With r²SCAN molecular dynamics, we obtain for the recoil ejection of H from the surface of initially bare Ge(100), with buckled dimers (p(2×2)), then modified (added HCl: 1.6 per nm²) (kick along the outward normal to the H atom, which has 1 H-Ge bond to the surface and lies 0.51 Å below the highest atom, 1.28 nm² cell at 0 K, one trajectory after a recoil of 3.286 eV) an atomic-sphere magnetic moment of the H at t = 2.28 fs of 0.00 μ_B, an atomic-sphere magnetic moment of the H at t = 5.34 fs of 0.00 μ_B, an atomic-sphere magnetic moment of the H at t = 10 fs of 0.33 μ_B and an atomic-sphere magnetic moment of the H at t = 16.69 fs of 0.36 μ_B.

With r²SCAN molecular dynamics, we obtain for the recoil ejection of H from the surface of Si(110) surface with every top-layer atom capped by a single H (kick 25° from the outward normal at a random open azimuth to the H atom, which has 1 H-Si bond to the surface and is outermost, 1.25 nm² cell at 0 K, one trajectory after a recoil of 3.763 eV) an atomic-sphere magnetic moment of the H at t = 2.47 fs of 0.00 μ_B, an atomic-sphere magnetic moment of the H at t = 5.16 fs of 0.00 μ_B, an atomic-sphere magnetic moment of the H at t = 10.52 fs of 0.32 μ_B, an atomic-sphere magnetic moment of the H at t = 21.75 fs of 0.37 μ_B and an atomic-sphere magnetic moment of the H at t = 46.34 fs of 0.38 μ_B.